Calculated properties

Ru(0001), with a quarter layer of O in hcp hollows (2×2), surface Ru atom (bonded to 9 Ru, and to 2 C of the adsorbate; 1.0 Å below the adsorbate-free surface's top heavy atom) beside intact adsorbed 1,3-dimethylimidazol-2-ylidene, coverage 0.99 per nm² / r²SCAN on r²SCAN+rVV10 geometries (remark: a bond of the surface opens) / initial-state Bader charge of Ru (no core hole) 0.08 e / Bader charge of Ru with the core hole (hole charge included) -0.22 e